Calculated properties

[PBEsol ΔSCF on r2SCAN+rVV10 geometries] Ru(0001) surface with a monolayer of hydrogen adsorbed at fcc hollow sites, C atom (bonded to 3 H and C; one of 2 alike) of intact adsorbed 3-hexyne, adsorbed at an areal density of 0.99/nm² (remark: not checked against measurements; at best metastable, as a reacted form is lower; a bond of the surface opens): core-level C 1s binding-energy shift (relative to C bonded to 3 H and C in gaseous hexyne, after adding the adsorbate-free surface's work function) = -1.00 eV
[HSE06 on r2SCAN geometries] amorphous InGaZnO4, Zn atom (bonded to 3 O; to 4 O without the defect; 2.38 Å from the defect) at interstitial H (charge -1; as a hydroxyl; nearest metals Zn at 2.4 Å, Ga at 2.4 Å, Zn at 2.5 Å, In at 2.7 Å and In at 2.8 Å) (remark: such values missed their lab check; a learned potential made the glass; metals trap two of the electrons, and in HSE06 such forms are almost never as stable as charge +1): quadrupole coupling C_Q of ⁶⁷Zn = 48.7 MHz
[HSE06 (partly with r2SCAN force constants) + T-matrix and Boltzmann transport] baddeleyite-type HfO2, oxygen monovacancy (V_O), threefold-coordinated O site, +2 charge state, free-carrier scattering neglected, defect concentration 1×10²⁰ cm⁻³ (remark: the same calculation in r2SCAN missed its lab check on dopants that give free carriers; the defect's scattering is probably a little low; the host's anharmonic force constants fit less well than usual; a lower structure may have been missed; this charge state may not be the stable one): mean phonon-defect scattering rate (1.5 THz) = 4.0 ns⁻¹, mean phonon-defect scattering rate (2 THz) = 16 ns⁻¹, mean phonon-defect scattering rate (3 THz) = 64 ns⁻¹, mean phonon-defect scattering rate (4 THz) = 75 ns⁻¹, mean phonon-defect scattering rate (6 THz) = 100 ns⁻¹, mean phonon-defect scattering rate (8 THz) = 130 ns⁻¹
[optB88-vdW//rev-vdW-DF2] Mo(CH2CHCH2) adsorbed on Mo(321) (remark: the same calculation in rev-vdW-DF2 missed its lab check): formation energy (against Mo(s), CH4(g) and H2(g)) = 1.62 eV
[HSE06] CrB-type NbB in Cmcm (remark: not checked against measurements): Fermi surface area summed over both spins = 21.0 Å⁻², mean Fermi velocity = 7.89 ×10⁵ m/s, density of states at the Fermi level = 0.199 states/(eV atom)
[transition-state theory on HSE06-D3(BJ)//r2SCAN+rVV10] amorphous SiO2 with 4.1 OH per nm², W(CO)6 adsorbed on a full inhibitor layer of (dimethylamino)trimethylsilane (bound by SiMe3(NMe2) + H* → SiC3H9* + C2H7N; 2.8 per nm²), 1.45 nm² cell (remark: not checked against measurements; one patch of a glass that a learned potential made; the slab has a lower form; with estimated vibrations): Arrhenius activation energy of molecular desorption (250 °C) = 0.53 eV, log10 of the rate constant of molecular desorption in s⁻¹ (150 °C) = 10.2, log10 of the rate constant of molecular desorption in s⁻¹ (250 °C) = 11.5, log10 of the rate constant of molecular desorption in s⁻¹ (350 °C) = 12.3
[transition-state theory on rev-vdW-DF2//r2SCAN+rVV10 (no better than guessing on published processes)] bare Ru(0001) vs. a-SiO2 (4.1 OH/nm²), initial uptake of (1-ethyl-1,4-cyclohexadiene)(ethylbenzene)ruthenium after the inhibitor bis(dimethylamino)dimethylsilane (100 Pa; a layer with a one-molecule gap in each cell wherever it stays), at 10 Pa precursor (remark: this method missed its lab check on sticking probabilities; first steps on ideal surfaces, not a film's selectivity; one patch of a glass that a learned potential made; the limits are for a further step that takes 1 s or no time; the reference surface relaxed to a lower form; the slab has a lower form; this approach missed its lab check on selectivity; uptake on Ru(0001) is rough; uptake on SiO2 is rough): lower limit of log10 of the uptake rate on Ru(0001) over that on SiO2 (150 °C) = 16.3, lower limit of log10 of the uptake rate on Ru(0001) over that on SiO2 (250 °C) = 10.8, upper limit of log10 of the uptake rate on Ru(0001) over that on SiO2 (150 °C) = 23.6, upper limit of log10 of the uptake rate on Ru(0001) over that on SiO2 (250 °C) = 22.5
[r2SCAN+rVV10] amorphous Al2O3 with 7.2 OH/nm², reaction O-H* + RuCpEt(CO)2 → O-RuEt(CO)2* + CpH (RuCpEt(CO)2 = dicarbonyl(cyclopentadienyl)(ethyl)ruthenium), slab cell with a surface area of 1.11 nm² (remark: one patch of a glass that a learned potential made; the slab has a lower form): H-C distance at the transition state (a bond that the reaction forms) = 1.37 Å, Ru-O distance at the transition state (a bond that the reaction forms) = 2.98 Å, O-H distance at the transition state (a bond that the reaction breaks) = 1.26 Å, Ru-C distance at the transition state (a bond that the reaction breaks, shortest of 5) = 2.53 Å, Ru-C distance at the transition state (a bond that the reaction breaks, longest of 5) = 3.65 Å, lower bound on the transition state's imaginary frequency = 1040 cm-1
[rev-vdW-DF2] IrH adsorbed on Ir(111): net Bader charge on the adsorbate = -0.08 e, work function change on adsorption (one adsorbate per 1.03 nm²) = -0.04 eV, highest harmonic wavenumber of the adsorbate = 2014 cm-1
[PBEsol] Al2Ba3Sn2 in Immm, #71, relaxed using the r2SCAN functional, a the shortest axis and c the longest: mean Fermi velocity = 3.81 ×10⁵ m/s
[r2SCAN+rVV10 on rescaled r2SCAN geometries] NTa in P-6m2, #187, carbon trapped by the nitrogen vacancy (remark: not checked against measurements): log10 of the vacancies per host atom needed to trap half of the C (100 °C) = -131.1, log10 of the vacancies per host atom needed to trap half of the C (400 °C) = -72.3, log10 of the vacancies per host atom needed to trap half of the C (800 °C) = -45.1
[harmonic transition-state theory on optB88-vdW//rev-vdW-DF2] the reaction OSiO* → SiO* + O* on Si-terminated PtSi(011) (axes b < a < c) (remark: the same calculation in rev-vdW-DF2 missed its lab check on barriers; the surface itself rearranges): log10 of the backward rate constant in s⁻¹ (300 °C, per site at unit coverages) = 10.9